Cu in #225, substitutional-interstitial W-O pair (W on the Cu site), 108-site cell, d_pair = 1.90 Å, 4 host neighbors in common, CN(O–Cu) = 5 | RPBE on rescaled r²SCAN geometries (remark: not checked against measurements) | E_b (positive if bound): 0.726 eV
isolated Re atom on unsupported graphene with a divacancy whose rim has 4 C sites occupied by O | HSE06+rVV10 on r²SCAN+rVV10 geometries (remark: the same calculation in r2SCAN+rVV10 missed its lab check; a second code binds it more weakly; a lower state that displaces an atom of the sheet isn't counted) | binding energy at the most stable site, relative to the free atom (positive = bound): 2.21 eV
Al in Fm-3m, B-O pair (interstitial B and interstitial O), 108-site supercell, 3.22 Å apart, sharing 1 host neighbour, B beside 6 Al, O beside 4 Al | RPBE on rescaled r²SCAN geometries (remark: not checked against measurements; takes r2SCAN's k-mesh correction, which is too large for this functional) | E_b (positive if bound): 0.148 eV